First-principles data

orthorhombic CO8Si3 (#65)
functional: PBE+D3(BJ)
volume per atom: 7.6 Å^3/atom

orthorhombic MoSi6W2 (#21), (010) plane strained biaxially by -1.2%
functional: PET-OMat-S (machine-learned potential)
volume per atom: 13.4 Å^3/atom